AlN2Zr (P-3m1)
functional: PET-MAD-S 1.6 (machine-learned potential)
formation enthalpy: -1.34 eV/atom

F4PbSn (C2221), Sb dopant on a Sn site, 1 out of 4
functional: DFT (PBEsol)
remark: doubtful
cell spin magnetic moment: 0.333 μ_B
maximum spin magnetic moment on a single atom: 0.027 μ_B